Calculated properties

WS2 in P63/mmc, 2H polytype, in shear on (0001) along [1-100], other stresses relaxed | r2SCAN+rVV10 | gap between the layers (at 0% shear strain) 3.117 Å | gap between the layers (at 1.4% shear strain) 3.119 Å | gap between the layers (at 2.4% shear strain) 3.127 Å | gap between the layers (at 3% shear strain) 3.133 Å | gap between the layers (at 3.5% shear strain) 3.135 Å | gap between the layers (at 4.4% shear strain) 3.152 Å